Computed values

crystal	symmetry	case	functional	remark	result
4H-SiC	P63mc	Cl on C's site, 4H polytype, hexagonal (h) C site, charge +3, no free-carrier scattering, 1e20 defects/cm³, averaged over directions	HSE06 (partly with r²SCAN force constants) + T-matrix and Boltzmann transport	the same calculation in r2SCAN missed its lab check on dopants that give free carriers; from a small supercell, whose images affect the defect strongly	lattice thermal conductivity at room temperature with defect scattering from the mass difference only 350 W/m·K
wurtzite aluminum nitride	P6₃mc, No. 186	substitutional Bi on the Al site, neutral, 1e20 defects/cm³, averaged over directions	r²SCAN + T-matrix and Boltzmann transport	this method missed its lab check	lattice thermal conductivity at room temperature with defect scattering from the mass difference only 118 W/m·K; lattice thermal conductivity κL at room temperature including only the force-constant perturbation of the defect 140 W/m·K
zinc blende gallium arsenide	-	Ga-site Mo (MoGa), charge state +1, 2 unpaired electrons, free-carrier scattering neglected	PBEsol (partly with r²SCAN force constants) + T-matrix and Boltzmann transport	the same calculation in r2SCAN missed its lab check on dopants that give free carriers; the defect's scattering is probably a little low; leaves out scattering by the defect's spin or reorientation; from a small supercell, whose images affect the defect strongly	lattice thermal conductivity at room temperature for a defect concentration of 1 × 10¹⁷ cm⁻³ 35.9 W/m·K; lattice thermal conductivity at room temperature for a defect concentration of 1 × 10¹⁸ cm⁻³ 35.7 W/m·K; κph (T = 300 K, n_def = 1 × 10¹⁹ cm⁻³) 34.1 W/m·K; kph (300 K, defect conc. 1e20 cm⁻³) 25.6 W/m·K; lattice thermal conductivity at room temperature for a defect concentration of 1 × 10²¹ cm⁻³ 12.2 W/m·K
c-boron nitride	-	B-site Ta (TaB), defect charge +2, concentration 1e20 cm⁻³, carrier-phonon scattering not included	PBEsol (partly with r²SCAN force constants) + T-matrix and Boltzmann transport	the same calculation in r2SCAN missed its lab check on dopants that give free carriers; the defect's scattering is probably a little low; from a small supercell, whose images affect the defect strongly	lattice thermal conductivity κL at room temperature including only the force-constant perturbation of the defect 320 W/m·K
monoclinic hafnium oxide	P21/c	Hf-site Na (NaHf), 1 × 10²⁰ defects per cm³ in the -3 charge state, phonon-carrier scattering not included, axes chosen so that a < b < c	r²SCAN + T-matrix and Boltzmann transport	this method missed its lab check on dopants that give free carriers; the defect's scattering is probably a little low; the host's anharmonic force constants fit less well than usual	lattice thermal conductivity along the a axis at room temperature 10.4 W/m·K; lattice thermal conductivity along the b axis at room temperature 11.6 W/m·K; lattice thermal conductivity κL along c* at room temperature 8.98 W/m·K
ZnInGaO4 (indium gallium zinc oxide)	R3m	In-site Mg (MgIn), ordered structure, charge state +1, phonon-carrier scattering neglected, defect concentration 1×10²⁰ cm⁻³, directionally averaged	HSE06 (partly with r²SCAN force constants) + T-matrix and Boltzmann transport	the same calculation in r2SCAN missed its lab check on dopants that give free carriers; the real, disordered material conducts heat much less well	lattice thermal conductivity at room temperature with defect scattering from the mass difference only 23.7 W/m·K
zincite (zinc oxide)	-	Zn-site vanadium, defect charge +3, concentration 1e20 cm⁻³, carrier-phonon scattering not included	PBEsol (partly with r²SCAN force constants) + T-matrix and Boltzmann transport	the same calculation in r2SCAN missed its lab check on dopants that give free carriers; the defect's scattering is probably a little low	300 K lattice thermal conductivity k⊥c 24.9 W/m·K; phonon thermal conductivity parallel to the c-axis at room temperature 26.7 W/m·K
diamond-cubic germanium	-	substitutional P impurity (PGe), defect charge +1, concentration 1e20 cm⁻³, carrier-phonon scattering not included	HSE06 (partly with r²SCAN force constants) + T-matrix and Boltzmann transport	the same calculation in r2SCAN missed its lab check on dopants that give free carriers	lattice thermal conductivity at room temperature with defect scattering from the mass difference only 60.7 W/m·K; lattice thermal conductivity κL at room temperature including only the force-constant perturbation of the defect 62.4 W/m·K
cubic diamond (carbon)	-	substitutional Ce impurity (CeC), q = +2, without phonon-carrier scattering	r²SCAN + T-matrix and Boltzmann transport	this method missed its lab check on dopants that give free carriers; rough, as it's largely extrapolated to long waves	lattice thermal conductivity at room temperature for a defect concentration of 1 × 10²¹ cm⁻³ 87.3 W/m·K
alpha-Al2O3	R-3c	Be on Al's site, charge -1, Be relaxed off the site, no free-carrier scattering, 1e20 defects/cm³, averaged over directions	PBEsol (partly with r²SCAN force constants) + T-matrix and Boltzmann transport	the same calculation in r2SCAN missed its lab check on dopants that give free carriers; the defect's scattering is probably a little low	lattice thermal conductivity κL at room temperature including only the force-constant perturbation of the defect 31.2 W/m·K
rutile tin dioxide	P42/mnm	Sn-site Mg (MgSn), charge state -2, free-carrier scattering neglected, defect concentration 1 × 10²⁰ cm⁻³, directionally averaged	PBEsol (partly with r²SCAN force constants) + T-matrix and Boltzmann transport	the same calculation in r2SCAN missed its lab check on dopants that give free carriers	lattice thermal conductivity at room temperature with defect scattering from the mass difference only 33.3 W/m·K
rock salt magnesium oxide	-	Mg-site Ga (GaMg), defect charge +1, concentration 1e20 cm⁻³, carrier-phonon scattering not included	r²SCAN + T-matrix and Boltzmann transport	this method missed its lab check on dopants that give free carriers; the defect's scattering is probably a little low	LTC at room temperature with a 20 nm boundary MFP 17.5 W/m·K; LTC at room temperature with a 100 nm boundary MFP 27.3 W/m·K; LTC at room temperature with a 1000 nm boundary MFP 36.2 W/m·K
zinc-blende GaP	F-43m	interstitial Mg, charge +2, no free-carrier scattering, 1e20 defects/cm³	r²SCAN + T-matrix and Boltzmann transport	this method missed its lab check on dopants that give free carriers; the defect's scattering is probably a little low	phonon thermal conductivity at room temperature including only the defect's force-constant perturbation and not its mass 64.1 W/m·K
β-Si3N4	P63/m	H on N's site, 2c (on the threefold axis) N site, neutral, H relaxed off the site, averaged over directions	HSE06 (partly with r²SCAN force constants) + T-matrix and Boltzmann transport	the same calculation in r2SCAN missed its lab check; rough, as it's largely extrapolated to long waves; this method makes the pure crystal's conductivity far too high; rough, as an atom is too loosely held to be harmonic	lattice thermal conductivity at room temperature for a defect concentration of 1 × 10²¹ cm⁻³ 25.8 W/m·K
zinc-blende GeSi	F-43m	interstitial W, ordered model, neutral, 1e20 defects/cm³	r²SCAN + T-matrix and Boltzmann transport	this method missed its lab check; the real, disordered material conducts heat much less well	phonon thermal conductivity at room temperature including only the defect's force-constant perturbation and not its mass 57.5 W/m·K
zinc-blende AlP	F-43m	-	PBEsol (partly with r²SCAN force constants) + Boltzmann transport (3- and 4-phonon scattering)	only informally compared with measurements	κL (300 K, isotopically pure) 82.7 W/m·K
corundum-type gallium oxide	-	Fe at an interstitial site (Fe_i), defect conc. 1E20/cm3, q = +2, 4 unpaired e⁻, directional avg., excl. free-carrier scattering	HSE06 (partly with r²SCAN force constants) + T-matrix and Boltzmann transport	the same calculation in r2SCAN missed its lab check on dopants that give free carriers; the defect's scattering is probably a little low; leaves out scattering by the defect's spin or reorientation	phonon thermal conductivity at room temperature including only the defect's force-constant perturbation and not its mass 11.5 W/m·K
wurtzite GaN	P63mc	Bi on Ga's site, neutral, 1e20 defects/cm³, averaged over directions	HSE06 (partly with r²SCAN force constants) + T-matrix and Boltzmann transport	the same calculation in r2SCAN missed its lab check	LTC at room temperature with a 20 nm boundary MFP 16.2 W/m·K; LTC at room temperature with a 100 nm boundary MFP 33.2 W/m·K; LTC at room temperature with a 1000 nm boundary MFP 51.0 W/m·K
cubic indium arsenide	F-43m	In-site P (PIn), defect charge +2, concentration 1e20 cm⁻³, carrier-phonon scattering not included	PBEsol (partly with r²SCAN force constants) + T-matrix and Boltzmann transport	the same calculation in r2SCAN missed its lab check on dopants that give free carriers; the defect's scattering is probably a little low; the host's gap nearly or wholly closes in this functional	lattice thermal conductivity κL at room temperature including only the force-constant perturbation of the defect 14.8 W/m·K
zinc blende indium phosphide	F-43m	phosphorus vacancies, q = +3, without phonon-carrier scattering	PBEsol (partly with r²SCAN force constants) + T-matrix and Boltzmann transport	the same calculation in r2SCAN missed its lab check on dopants that give free carriers; the defect's scattering is probably a little low; a lower structure may have been missed; this charge state may not be the stable one	lattice thermal conductivity at room temperature for a defect concentration of 1 × 10¹⁷ cm⁻³ 50.0 W/m·K; lattice thermal conductivity at room temperature for a defect concentration of 1 × 10¹⁸ cm⁻³ 43.6 W/m·K; κph (T = 300 K, n_def = 1 × 10¹⁹ cm⁻³) 28.0 W/m·K; kph (300 K, defect conc. 1e20 cm⁻³) 13.2 W/m·K; lattice thermal conductivity at room temperature for a defect concentration of 1 × 10²¹ cm⁻³ 4.86 W/m·K
zinc blende aluminum arsenide	F-43m	Al-site Mo (MoAl), defect charge +1, spin moment 2 μB, concentration 1·10²⁰ cm⁻³, neglecting scattering by free electrons and holes	PBEsol (partly with r²SCAN force constants) + T-matrix and Boltzmann transport	the same calculation in r2SCAN missed its lab check on dopants that give free carriers; the defect's scattering is probably a little low; leaves out scattering by the defect's spin or reorientation	lattice thermal conductivity κL at room temperature including only the force-constant perturbation of the defect 45.7 W/m·K
cubic indium oxide	-	In-site Cu (CuIn), In position of site symmetry S6, defect charge +2, electron-phonon scattering not included	PBEsol (partly with r²SCAN force constants) + T-matrix and Boltzmann transport	the same calculation in r2SCAN missed its lab check on dopants that give free carriers; the defect's scattering is probably a little low; sensitive to a small gap between the defect's levels	lattice thermal conductivity at room temperature for a defect concentration of 1 × 10¹⁷ cm⁻³ 12.8 W/m·K; lattice thermal conductivity at room temperature for a defect concentration of 1 × 10¹⁸ cm⁻³ 12.8 W/m·K; κph (T = 300 K, n_def = 1 × 10¹⁹ cm⁻³) 12.6 W/m·K; kph (300 K, defect conc. 1e20 cm⁻³) 11.5 W/m·K; lattice thermal conductivity at room temperature for a defect concentration of 1 × 10²¹ cm⁻³ 7.46 W/m·K